Computed values

crystal	system	functional	remark	thermochemical threshold energy at 0 K [eV]
the gas-phase dissociative electron attachment e⁻ + PdH(acac) → Pd(acac)⁻ + H	acac: acetylacetonato	r2SCAN-D4//ωB97X-D3(BJ)	not checked against measurements	1.78
gas-phase electron-impact dissociative ionization Co(CO)2(NO)(N2) + e⁻ → N2⁺ + Co(CO)2(NO) + 2e⁻	-	r2SCAN-D4//ωB97X-D3(BJ)	not checked against measurements	16.39
gas-phase reaction e + Sb(NH2) → Sb⁺ + NH2 + 2e	-	r2SCAN-D4//ωB97X-D3(BJ)	not checked against measurements; a ground state's spin is unsure; an atom's spin-orbit lowering may be too small	11.17
electron-impact fragmentation of SiHFBr2 gas into the cation SiHFBr⁺ and the atomic anion Br⁻	-	CCSD(T)//ωB97X-D3(BJ)	not checked against measurements	8.68
dipolar dissociation (DD) channel e⁻ + TiF2(OH) → [OH]⁻ + [TiF2]⁺ + e⁻ (gas phase)	-	B2GP-PLYP-D3(BJ)//ωB97X-D3(BJ)	not checked against measurements	11.33
gas-phase negative ion formation via e⁻ + IrBr3 → IrBr2⁻ + Br	-	CCSD(T)//ωB97X-D3(BJ)	not checked against measurements	-1.16
gas-phase dissociative electron attachment e⁻ + RuCp → Ru + Cp⁻	-	CCSD(T)//ωB97X-D3(BJ)	not checked against measurements; some of this molecule's thresholds have a large triples correction; an atom's spin-orbit lowering may be too small	1.60
the gas-phase dissociative electron attachment e⁻ + [GaF3]2 → GaF3⁻ + GaF3	-	B2GP-PLYP-D3(BJ)//ωB97X-D3(BJ)	not checked against measurements	0.00
electron-induced loss of a singly charged hydrogen cation from gas-phase InH3(AsH3) leaving neutral InH2(AsH3) and 2 free electrons	-	r2SCAN-D4//ωB97X-D3(BJ)	not checked against measurements	16.57
the gas-phase dissociative electron attachment e⁻ + WO2(OH)2 → WO2(OH) + OH⁻	-	CCSD(T)//ωB97X-D3(BJ)	not checked against measurements	3.31
the gas-phase dissociative ionization e⁻ + ZnFI → ZnF + I⁺ + 2 e⁻	-	CCSD(T)//ωB97X-D3(BJ)	not checked against measurements	13.53
gas-phase dissociative ionization e⁻ + SnMe2(OH) → SnMe(OH) + CH3⁺ + 2 e⁻	-	r2SCAN-D4//ωB97X-D3(BJ)	not checked against measurements	11.35
gas-phase dissociative electron attachment e⁻ + Zr(NH2)(NMe2) → Zr(NMe2) + NH2⁻	-	B2GP-PLYP-D3(BJ)//ωB97X-D3(BJ)	not checked against measurements; a ground state's spin is unsure	3.60
the gas-phase dissociative electron attachment e⁻ + Ir(acac)3 → Ir(acac)2⁻ + acac	acac: acetylacetonato	ωB97M-V//ωB97X-D3(BJ)	not checked against measurements	2.36
the gas-phase dissociative electron attachment e⁻ + InH(NMe3) → In(NMe3) + H⁻	-	PBE0-D3(BJ)//ωB97X-D3(BJ)	not checked against measurements	1.90
the gas-phase ion-pair formation e⁻ + V(O)H → VO⁺ + H⁻ + e⁻	-	B2GP-PLYP-D3(BJ)//ωB97X-D3(BJ)	not checked against measurements	9.10